formula & case & theory & remark & quadrupole coupling C_Q of ⁷¹Ga [MHz] & field-gradient asymmetry η \\
\hline
a-InGaZnO$_{4}$ & Ga atom (bonded to 4 O; 2.66 Å from the defect) at interstitial H (charge +1; as a hydroxyl; nearest metals In at 2.4 Å, Zn at 2.5 Å, Zn at 2.6 Å, In at 2.6 Å and Ga at 2.7 Å) & DFT-r2SCAN & such values missed their lab check; a learned potential made the glass & -10.6 & 0.39 \\